According to DFT-r2SCAN, the neutral V_Sb defect (next to 2 Ga and 2 In) in orthorhombic InGa3Sb3As (Amm2, no. 38) (32-atom supercell) (remark: doubtful) has a total spin magnetic moment of the cell of 0.111 Bohr magnetons and a largest atomic spin magnetic moment of 0.009 Bohr magnetons.
According to r²SCAN+D3(BJ)-ATM, the Cl_S defect (site 2 of 2) in monoclinic Cd5S2SeTe2 (Cm, no. 8) (on 1 of 6 sublattice sites) (remark: doubtful: the moment doesn't fit the electron count, so bands are partly filled on this k-mesh) has a total spin magnetic moment of the cell of 0.559 Bohr magnetons and a largest atomic spin magnetic moment of 0.029 Bohr magnetons.
At the DFT-r2SCAN level, the Cd_In defect (site 1 of 6) in trigonal In6PAs3Sb2 (P3m1, no. 156) (on 1 of 18 sublattice sites) (remark: doubtful: the moment doesn't fit the electron count, so bands are partly filled on this k-mesh) shows a total spin magnetic moment of the cell of 0.691 Bohr magnetons and a largest atomic spin magnetic moment of 0.059 Bohr magnetons.
According to PBEsol+D3, Pb substituting for Al in AlN (R3m) (under +2.25% of biaxial strain in the (111) plane, 1 in 16) has a total spin magnetic moment of the cell of 0.969 Bohr magnetons and a largest atomic spin magnetic moment of 0.186 Bohr magnetons.
At the DFT-PBEsol level, the B_C defect in natrite (sodium carbonate) (12.5% B substitution) shows a total spin magnetic moment of the cell of 0.996 Bohr magnetons and a largest atomic spin magnetic moment of 0.242 Bohr magnetons.
According to DFT-PBE, Se substituting for N (next to 3 Ge) in Ge3Si3N8 (R3) (1 in 16) (remark: doubtful) has a total spin magnetic moment of the cell of 0.037 Bohr magnetons and a largest atomic spin magnetic moment of 0.001 Bohr magnetons.
According to DFT-PBE, the N_O defect (site 1 of 2) in tetragonal BaSrZr2O6 (I-42m, no. 121) (8.33% N substitution) has a total spin magnetic moment of the cell of 1 Bohr magnetons and a largest atomic spin magnetic moment of 0.489 Bohr magnetons.
According to DFT-PBEsol, the Sr_Rb defect in rhombohedral RbO3Cl (R3m, no. 160) (14.3% Sr substitution) has a total spin magnetic moment of the cell of 1 Bohr magnetons and a largest atomic spin magnetic moment of 0.072 Bohr magnetons.